## Pb7S2Te5 (P-1), Na substituting for Pb (next to 6 Te), 1 in 14
r2SCAN meta-GGA results
energy of substitution: -0.5 eV

## BaRhCu2, (11-20) film, about 8 Å thick (on the ordered crystal's own axes), with Ni for the outermost Cu
DFT (PBEsol) results
work function Φ: 3.4 eV